crystal; system; functional; remark; result
dissociation step *Mo(CO)6 → *Mo(CO)5 + *CO on O/Mo(110) with 4.6 O atoms per nm² already on the surface; 1.75 nm² surface supercell; harmonic transition-state theory on r2SCAN+rVV10//rev-vdW-DF2; "the same calculation in rev-vdW-DF2 missed its lab check on clean surfaces' barriers; may be too fast, as any rise to the separated fragments isn't counted"; "log10 of the forward rate constant in s⁻¹ (200 °C) 9.8; log10 of the forward rate constant in s⁻¹ (300 °C) 10.2; log10 of the forward rate constant in s⁻¹ (400 °C) 10.6; log10 of the reaction probability per collision from the gas (300 °C, if the layer doesn't block it) 0.0"
the reaction CH3CO* + O* → CH2CO* + OH* on Ru(10-15); -; harmonic transition-state theory on RPBE//rev-vdW-DF2; -; "log10 of the forward rate constant in s⁻¹ (200 °C, per site at unit coverages) -2.5; log10 of the forward rate constant in s⁻¹ (300 °C, per site at unit coverages) 0.0; log10 of the forward rate constant in s⁻¹ (400 °C, per site at unit coverages) 1.9; log10 of the backward rate constant in s⁻¹ (300 °C, per site at unit coverages) 3.4"